First-principles data

When the reaction AsH2C(CH3)3(g) → AsHC(CH3)3* + H* (dissociative adsorption; AsHC(CH3)3 goes to the In atom and H to the As atom) at two bonded surface atoms (bare In and bare As) on bare InAs(110) surface (surface cell area 1.57 nm²) is calculated with r²SCAN+rVV10, the Bader charge of the reacting In atom at the transition state is 0.77 e and the Bader charge of the reacting H atom at the transition state is -0.02 e.